r2SCAN predicts that a ZrTi₂O(100) slab (No. 65) (film thickness 11.7 Å) has a work function of 3.9 eV.
MS2 gives a sheet of HfSeTe (P3m1) (3 layers) (remark: doubtful) a work function of 5.0 eV.